MgPo [P63mc] (type: NiAs) was studied in the RPA on a second structure type (on r2SCAN's orbitals), where its RPA total energy of the NiAs-type polymorph relative to this structure equals 16 meV/atom.